compound & symmetry & system & theory & remark & result \\
\hline
cubic CuMoTi₂ & Fm3̄m & (110)-oriented surface, 6.5 Å thin film & HSEsol & - & work function 4.44 eV \\
tetragonal IrCs₂Cl₄Br₂ & I4/mmm & (100)-oriented surface, 14.8 Å thin film & GGA-PBEsol & - & work function 5.97 eV \\
tetragonal ScSiGeTaO₈ & I4̄m2 & Nb dopant on a Ta site, 1 out of 4 & HSE & - & computed max. energy gap near EF 4.796 eV; computed ε(lowest unoccupied) − ε(highest occupied) 4.796 eV \\
rhombohedral NbTa₂Se₃ & R32 & - & GGA-PBEsol & - & bulk modulus B 175 GPa \\
cubic WZnSrBaO₆ & F4̄3m & neutral Ba vacancy, 40-atom simulation cell & GGA-PBEsol & - & total spin magnetic moment of the cell 1.963 μ_B; max. atomic spin moment ms 0.100 μ_B \\
monoclinic Mo₂WS₅Te & Cm & isolated sheet, 3 ML & HSE12s & doubtful: the gap is so narrow that the bands may be inverted & directional harmonic mean hole mass ⟨1/mh*⟩⁻¹ 1.422 m0 \\
cubic AlCuNiZr & F4̄3m & - & EAM (force field) & - & cell volume per atom 15.0 Å^3/atom \\
orthorhombic Li₂CsH₆N₃ & Cmcm & - & GGA-PBEsol & - & computed max. energy gap near EF 2.144 eV; computed ε(lowest unoccupied) − ε(highest occupied) 2.144 eV \\
BaPt2Zn2 & I4/mmm & neutral H interstitial, 25-atom cell, from the pure elements & HSE & doubtful: it includes the strain energy of another functional's geometry & E_f -0.15 eV \\
rhombohedral Mo₈SrC₉ & R3m & close dopant pair & r2SCAN-L & doubtful: it includes the strain energy of another functional's geometry & E_int of the pair (< 0 for attraction) -3.299 eV \\
rhombohedral Ti₃Ta₄C₇ & R3m & Ag dopant on a Ti site (site 3 of 3), doped with 16.7% silver & vdW-DF2 & - & electronic density of states near the Fermi level (within about 0.4 eV) 0.307 states/eV per atom \\
monoclinic NbVO₄ & P2/c & - & PBEsol0 & - & computed max. energy gap near EF 2.999 eV; computed ε(lowest unoccupied) − ε(highest occupied) 2.999 eV; max. atomic spin moment ms 1.623 μ_B \\